Compound; Space group; Case; measured; Functional; Remark; Result
KScPb2O6; P4/mmm; at 6 GPa; -; AM05; -; D(E) averaged from about 0.2 eV below to about 0.2 eV above E_F 0.120 states/eV per atom
Sr4Al5Cd; Amm2; -; -; rMS-RPBEl; -; D(E) averaged from about 0.2 eV below to about 0.2 eV above E_F 0.603 states/eV per atom
FeCo5Al4; P4/mmm; at 20 GPa; -; mBEEF; -; "D(E) averaged from about 0.2 eV below to about 0.2 eV above E_F 0.240 states/eV per atom; spin polarization P close to the Fermi level 54.03 %; maximum atom-resolved spin moment 2.915 μ_B"
Hf3Zr2N4; C2/m, #12; P = 5 GPa; -; DFT (r2SCAN); -; D(E) averaged from about 0.2 eV below to about 0.2 eV above E_F 0.335 states/eV per atom
UIr2Ge2; I4/mmm, #139; (001) in-plane biaxial strain of +3%, no out-of-plane cell relaxation; -; HSEsol; not the ground state; "D(E) averaged from about 0.2 eV below to about 0.2 eV above E_F 0.418 states/eV per atom; spin polarization P close to the Fermi level 27.79 %; maximum atom-resolved spin moment 2.199 μ_B"
rock-salt CoO; Fm-3m; +0.8% biaxial strain in the (110) plane; unstrained CoO (NaCl type, Fm-3m): ordered moment = 3.8 μB (for Co, extrapolated to 0 K); DFT-PBEsol; not the ground state; "D(E) averaged from about 0.2 eV below to about 0.2 eV above E_F 1.954 states/eV per atom; average Fermi velocity 1.386 10⁵ m/s; spin polarization P close to the Fermi level -68.89 %; maximum atom-resolved spin moment 2.354 μ_B; ΔE vs. the undeformed cell -0.671 meV atom⁻¹; mean biaxial stress (tension positive) -1.115 GPa"
IrNi; Pm-3m, #221; -; -; DFT (r2SCAN); -; "D(E) averaged from about 0.2 eV below to about 0.2 eV above E_F 1.077 states/eV per atom; average Fermi velocity 4.322 10⁵ m/s; Hill shear modulus 75.96 GPa; Hill-averaged Young's modulus 210.3 GPa; second-order elastic constant C11 311.6 GPa; second-order elastic constant C12 299.5 GPa"
Hg3Mg2Te5; R-3m, #166; -; -; WC; doubtful: the k-mesh, or the interpolation on it, may be too coarse; D(E) averaged from about 0.2 eV below to about 0.2 eV above E_F 0.415 states/eV per atom